Computed values

1. TaNaO3 (space group R3m, No. 160), element: Na, temperature: 1200, vacancies: 2: PET-MAD, by classical dynamics (remark: an upper limit) log10 of the Na tracer diffusion coefficient (or its upper bound) at 1200 K with 2% Na vacancies, from MD with a universal interatomic potential -7.72 cm²/s, base-10 logarithm of the sodium ion conductivity (or its upper limit) at 1200 K with 2% vacancies on the sodium sublattice from molecular dynamics using a universal machine-learning potential -3.33 S/cm